First-principles data

Task: estimate the SevenNet-l3i5 (machine-learned potential) result for rhombohedral O6 Pb2 Sn1 Ti1 (R3m).
Answer: energy per atom referenced to the Fm-3m structure -5.43 meV/atom

Q: What does PBEsol give for tetragonal I6 K2 Sn1 (P4/mnc)?
A: The energy per atom referenced to the Fm-3m structure is -25.73 meV/atom.

Q: What does r2SCAN give for monoclinic O6 Pb2 Sc1 Ta1 (P21/c)?
A: The energy per atom referenced to the Fm-3m structure is -18.45 meV/atom.

Q: What does LAK give for orthorhombic Co7 Fe1 (Pmmm) (remark: doubtful: it includes the strain energy of another functional's geometry)?
A: The energy per atom referenced to the Fm-3m structure is 7.35 meV/atom.

Q: What does LDA (VWN) give for tetragonal Pd1 Pt1 Si2 (P4/mmm) (remark: doubtful: it includes the strain energy of another functional's geometry)?
A: The energy per atom referenced to the Fm-3m structure is 22.84 meV/atom.